r2SCAN+U predicts that TiNi<sub>2</sub>SiO<sub>6</sub> [Pna2<sub>1</sub>, #33] has a density of 4.60 g/cm³ and an energy above competing phases of 37 meV/atom.
r2SCAN meta-GGA gives PbSi6 [P-3m1] a density of 4.06 g/cm³ and an energy above competing phases of 26 meV/atom.
r2SCAN meta-GGA gives MoHf<sub>3</sub>Mn<sub>2</sub>N<sub>3</sub> [P4/nmm, #129] a density of 11.37 g/cm³, an energy above competing phases of 20 meV/atom, a cohesive energy of 6.34 eV/atom and a states at Fermi level of 0.33 per eV per atom.
r2SCAN meta-GGA gives IrMg<sub>3</sub>O<sub>5</sub> [Pmn2<sub>1</sub>, #31] a density of 6.48 g/cm³, an energy above competing phases of 48 meV/atom, a cohesive energy of 5.19 eV/atom and a states at Fermi level of 0.14 per eV per atom.
r2SCAN meta-GGA predicts that Cs2Hg3Sn2 [P-43m] has a density of 6.22 g/cm³, a cohesive energy of 1.50 eV/atom and a states at Fermi level of 0.097 per eV per atom.
r2SCAN+rVV10 gives Sb4Se5S [P21/m] a density of 5.60 g/cm³, an energy above competing phases of 3 meV/atom and a cohesive energy of 3.07 eV/atom.
r2SCAN meta-GGA predicts that MoSr<sub>2</sub>O<sub>5</sub> [P2<sub>1</sub>2<sub>1</sub>2<sub>1</sub>, #19] has a density of 5.26 g/cm³, an energy above competing phases of 7 meV/atom and a cohesive energy of 5.76 eV/atom.
r2SCAN meta-GGA gives CoFe<sub>5</sub>Ge<sub>2</sub> [Pn-3m, #224] a density of 8.52 g/cm³, an energy above competing phases of 50 meV/atom, a cohesive energy of 4.53 eV/atom and a states at Fermi level of 0.63 per eV per atom.
r2SCAN meta-GGA gives Ti<sub>7</sub>Si<sub>3</sub> [P6<sub>3</sub>mc, #186] a density of 4.33 g/cm³, an energy above competing phases of 81 meV/atom, a cohesive energy of 5.24 eV/atom and a states at Fermi level of 0.75 per eV per atom.
r2SCAN meta-GGA gives YSi2N3 [Amm2] a density of 4.07 g/cm³, an energy above competing phases of 82 meV/atom and a cohesive energy of 6.01 eV/atom.
r2SCAN meta-GGA predicts that AuCu<sub>2</sub>Ge [Pmmn, #59] has a density of 11.59 g/cm³, a cohesive energy of 3.72 eV/atom and a states at Fermi level of 0.26 per eV per atom.
r2SCAN meta-GGA predicts that KClF6 [R-3] has a density of 2.78 g/cm³, an energy above competing phases of -38 meV/atom and a cohesive energy of 2.20 eV/atom.
Measurements on B2O3 (Cmc21) find a density of 3.11 g/cm³ (B2O3-II). Measurements on B2O3 (phase not stated) find a cohesive energy of 6.18 eV per atom. r2SCAN+rVV10 gives β-B2O3 [Cmc21] a density of 3.13 g/cm³, an energy above competing phases of -1301 meV/atom and a cohesive energy of 6.81 eV/atom.
r2SCAN+U gives ReTi<sub>2</sub>Sr<sub>3</sub>O<sub>9</sub> [P-3m1, #164] a density of 6.27 g/cm³ and an energy above competing phases of 13 meV/atom.
r2SCAN meta-GGA predicts that Pd<sub>6</sub>IrMn<sub>11</sub> [Pmm2, #25] has a density of 8.99 g/cm³, an energy above competing phases of 90 meV/atom, a cohesive energy of 4.09 eV/atom and a states at Fermi level of 0.44 per eV per atom.
In the lab, Pd3Te2 (Rh3Te2 type, Cmcm) shows a density of 9.87 g/cm³ (X-ray density, X-ray diffraction). r2SCAN meta-GGA predicts that Pd<sub>3</sub>Te<sub>2</sub> [P-42<sub>1</sub>m, #113] has a density of 8.53 g/cm³, an energy above competing phases of 61 meV/atom, a cohesive energy of 3.71 eV/atom and a states at Fermi level of 0.41 per eV per atom.
r2SCAN meta-GGA predicts that AuRuTa<sub>2</sub> [Fm-3m, #225] has a density of 16.25 g/cm³, an energy above competing phases of 375 meV/atom, a cohesive energy of 6.32 eV/atom and a states at Fermi level of 0.85 per eV per atom.
r2SCAN meta-GGA gives Sc<sub>2</sub>Zn<sub>6</sub>Cd<sub>4</sub>Mg<sub>2</sub>LuTl<sub>3</sub>S<sub>18</sub> [P-3m1, #164] (no spin) a density of 4.87 g/cm³ and a cohesive energy of 3.65 eV/atom.
r2SCAN meta-GGA predicts that AlRh<sub>2</sub>Li [Fm-3m, #225] has a density of 7.87 g/cm³, an energy above competing phases of 29 meV/atom, a cohesive energy of 4.70 eV/atom and a states at Fermi level of 0.49 per eV per atom.
r2SCAN meta-GGA gives BiCu<sub>8</sub> [Pmma, #51] a density of 9.79 g/cm³, an energy above competing phases of 152 meV/atom, a cohesive energy of 3.56 eV/atom and a states at Fermi level of 0.30 per eV per atom.
r2SCAN meta-GGA gives ReOsCN<sub>3</sub> [P2<sub>1</sub>, #4] a density of 13.12 g/cm³, an energy above competing phases of 572 meV/atom, a cohesive energy of 5.74 eV/atom and a states at Fermi level of 0.10 per eV per atom.
r2SCAN meta-GGA gives RuB [P6<sub>3</sub>/mmc, #194] a density of 9.17 g/cm³, a cohesive energy of 6.53 eV/atom and a states at Fermi level of 0.236 per eV per atom.
r2SCAN meta-GGA predicts that Al<sub>2</sub>B<sub>5</sub> [C2/m, #12] has a density of 2.92 g/cm³, an energy above competing phases of 26 meV/atom and a states at Fermi level of 0.15 per eV per atom.
r2SCAN+U gives CrCoLi<sub>2</sub>O<sub>4</sub> [R-3m, #166] a density of 4.71 g/cm³ and an energy above competing phases of 6 meV/atom.